{"compound": "C₃H₂N₆O₂", "space_group": "P2₁2₁2₁, no. 19", "method": "r2SCAN+rVV10", "a-axis hole mass m_h,a [m₀]": 36, "m_h* along b [m₀]": 37}
{"compound": "VPd₇", "space_group": "I4/mmm, no. 139", "method": "DFT (r2SCAN)", "mean atoms-in-molecules (AIM) basin volume for V [Å^3]": 9.8, "mean atoms-in-molecules (AIM) basin volume for Pd [Å^3]": 15.4}